Calculated properties

compound; symmetry; method; result; experiment
Na4Mg3H10; I4/mmm; r²SCAN shifted to the HSE06 gap; "refractive index at 589 nm (E ⊥ c) 1.80; n (E ∥ c, λ = 589 nm) 1.79"; -
KNaSn2F6; R3; r²SCAN shifted to the HSE06 gap; "refractive index at 589 nm (E ⊥ c) 1.65; n (E ∥ c, λ = 589 nm) 1.62"; -
BaHgMnBr4; P2_1/m; r²SCAN+U+rVV10 shifted to the HSE06 gap; "refractive index along the b axis at 589 nm 1.97; index of refraction at 589 nm approximately perpendicular to the bc-plane 2.00; 589 nm refractive index for polarization 5° off the c-axis 2.11"; -
ZrSe3; P2_1/m; r²SCAN+rVV10 shifted to the HSE06 gap; "refractive index n for 589 nm light polarised normal to (001) 3.20; refractive index along the b axis at 589 nm 4.02; n (E ∥ a, λ = 589 nm) 4.06"; -
Ag5Br4F; R3m; r²SCAN+rVV10 shifted to the HSE06 gap; "refractive index at 589 nm (E ⊥ c) 2.08; n (E ∥ c, λ = 589 nm) 2.10"; -
Hg3MnO2F6; P-3m1; r²SCAN+U+rVV10 shifted to the HSE06 gap; "refractive index at 589 nm (E ⊥ c) 1.95; n (E ∥ c, λ = 589 nm) 1.78"; -
Na2SrPaF8; I-4m2; r²SCAN shifted to the HSE06 gap; "refractive index at 589 nm (E ⊥ c) 1.46; n (E ∥ c, λ = 589 nm) 1.47"; -
NH6PO4; I-42d; r²SCAN shifted to the HSE06 gap; "refractive index at 589 nm (E ⊥ c) 1.55; n (E ∥ c, λ = 589 nm) 1.48"; refractive index 1.52 (ADP, single crystal, at 630 nm, in the basal plane), refractive index 1.477 (along c)
Pr2H4S; R-3m; r²SCAN shifted to the HSE06 gap; "refractive index at 589 nm (E ⊥ c) 2.96; n (E ∥ c, λ = 589 nm) 2.58"; -
C20H22N2O10S2Zn; C2/m; r²SCAN+rVV10 shifted to the HSE06 gap; "refractive index along the b axis at 589 nm 1.56; index of refraction at 589 nm approximately perpendicular to the bc-plane 1.92; 589 nm refractive index for polarization 6° off the c-axis 2.01"; -
NaTlAgCl3; P2_1/m; r²SCAN+rVV10 shifted to the HSE06 gap; "refractive index for 589 nm light polarised at an angle of 44° to the a-axis 1.95; refractive index along the b axis at 589 nm 1.97; 589 nm refractive index for polarization 31° off the c-axis 2.00"; -
KPbGaF6; P312; r²SCAN shifted to the HSE06 gap; "refractive index at 589 nm (E ⊥ c) 1.54; n (E ∥ c, λ = 589 nm) 1.50"; -